When tetrakis(dimethylamido)hafnium adsorbed on a full inhibitor layer of (3-aminopropyl)triethoxysilane (bound by APTES + H* → SiC7H18NO2* + C2H6O; 1.4 per nm²) on a-SiO2 (4.1 OH/nm²) (supercell area of 1.45 nm²) is calculated with rev-vdW-DF2//r2SCAN+rVV10 (remark: not checked against measurements; one patch of a glass that a learned potential made; the slab has a lower form), the molecular adsorption energy (negative if bound) is -0.60 eV.